Compound; Space group; Functional; ΔHf [eV atom⁻¹]
NpHTeI; R3m, No. 160; r2SCAN+rVV10; -0.9
Mg2CuAu3; Cmmm; r2SCAN; -0.4
Am3O4Br; Cmcm; r2SCAN; -3.0
SrRh2H7; Cmmm, No. 65; r2SCAN; -0.4
Au6Zn8In; R-3, No. 148; r2SCAN; -0.2
RbURuO6; Imma, No. 74; r2SCAN; -2.2
RbSeF6; R-3m; r2SCAN; -2.1
NaLaP2O7; Pnma, No. 62; r2SCAN; -2.9